First-principles data

| compound | system | method | remark | Arrhenius activation energy of the reaction from the adsorbed state (250 °C) [eV] | log10 of the prefactor of the reaction from the adsorbed state in s⁻¹ (250 °C) | log10 of the rate constant of the reaction from the adsorbed state in s⁻¹ (250 °C) | log10 of the reverse rate constant in s⁻¹ (250 °C) | log10 of the reaction probability per collision (250 °C) |
|---|---|---|---|---|---|---|---|---|
| amorphous SiO₂ with 4.1 OH per 100 Å² of surface | reaction O-H* + Zr(NMe2)4 → O-Zr(NMe2)3* + HNMe2 (Zr(NMe2)4 = tetrakis(dimethylamido)zirconium) at a full inhibitor layer of (dimethylamino)trimethylsilane (bound by SiMe3(NMe2) + H* → SiC3H9* + C2H7N; 2.8 per nm²), 1.45 nm² supercell, gas pressure 10 Pa | transition-state theory on r2SCAN+rVV10 | not checked against measurements; one patch of a glass that a learned potential made; the slab has a lower form; with estimated vibrations | 1.44 | 8.7 | -5.2 | 5.0 | -18.1 |